Calculated properties

* a Si vacancy near the interface of SiO2 on 4H-SiC(1-100), 0.2 Å into the 4H-SiC from interface 2, at a site bonded to 3 C + 1 O: hybrid DFT (HSE06) (remark: one site in one model; the defect moves or rebonds away from this site; a broken-symmetry spin state; this method missed its lab check) effective electron correlation energy, U_eff, of the defect in charge state 0 0.67 eV, effective electron correlation energy, U_eff, of the defect in charge state -1 -0.20 eV